Simulation summary

Crystal, Symmetry, System, Theory, Result, measured
Li3NbO4, I-43m, "V substituting for Nb, 1 in 4", DD-r²SCANH, calculated max. energy gap near EF 5.397 eV; calculated energy gap between occupied and unoccupied states 5.397 eV, -
A-type yttrium oxide, "P-3m1, #164", "point defect P_O (6-fold site), substitution level 1/18", HISS, calculated max. energy gap near EF 2.494 eV; calculated energy gap between occupied and unoccupied states 1.680 eV; cell spin magnetic moment 1 Bohr magnetons, undoped Y2O3 (Ia-3): band gap 5.7 eV